GaInAg2Br4I4 (space group P1) was studied in PBEsol, where its hole mass (harmonic mean over directions) equals 0.876 m_e, its shear modulus (Hill average) equals 3.58 GPa, its Young's modulus (Hill average) equals 9.04 GPa, its highest zone-centre vibration of the computed cell equals 253.1 cm⁻¹, its energy of mixing from AgGaBr2I2 and AgInBr2I2 in the P1 structure equals 0.689 meV/atom and its Poisson's ratio (Hill average) equals 0.263.